First-principles data

| Compound | Space group | Method | Remark | Enthalpy of mixing ΔH_mix from the Fm3̄m end members LiF and CsF [meV atom⁻¹] |
|---|---|---|---|---|
| LiCs₃F₄ | Pm3̄m, cubic | DFT-PBE | doubtful: the cell and its end members may not have kept one structure | 269.1 |
| LiCsF₂ | P4/mmm, tetragonal | r2SCAN+D4 | doubtful: it includes the strain energy of another functional's geometry | 553.7 |